compound  space group  system  functional  remark  result
Au4In3Sb  No. 8  -  DFT-r2SCAN  -  electronic DOS in a window of about ±0.4 eV centered on the Fermi energy 0.320 states/eV per atom
MoN3Ta2  No. 187  (11-20) facet, 4.4-Å-thick slab  DFT-HSE06  -  electronic DOS in a window of about ±0.2 eV centered on the Fermi energy 0.482 states/eV per atom
Ge3Y2  No. 71  (001) facet, 12.5-Å-thick slab  DFT (LDA)  doubtful: it includes the strain energy of another functional's geometry  γ_surf 1.9 J/m²
Pt2Se5TeZr  No. 8  -  HSEsol  -  theoretical band gap 1.0 eV